Calculated properties

DFT (PBEsol) run on monoclinic Ge₂Hf₃SiN₈ [Pm, No. 6] finished: electron effective mass = 0.49 m_e
HSE06@PBE run on rhombohedral indium gallium sulfide (InGaS₂) [R3m, No. 160], sheet, 3-layer (remark: doubtful) finished: ionization potential = 6.68 eV
DFT (PBEsol) run on hexagonal niobium telluride (Nb₃Te₄) [P6₃/m, No. 176], neutral tellurium-site vacancy (V_Te) (6-fold site), supercell of 28 atoms, under niobium-rich conditions finished: formation energy = 1.96 eV
DFT (PBEsol) run on monoclinic magnesium cadmium zinc selenide (Mg₃Cd₂ZnSe₆) [Cm, No. 8], phosphorus atom occupying a selenium lattice site (P_Se) (site 5 of 6), 8.33% P-doped (remark: doubtful) finished: net spin moment of the cell = 0.333 μB, largest spin moment on one atom = 0.101 μB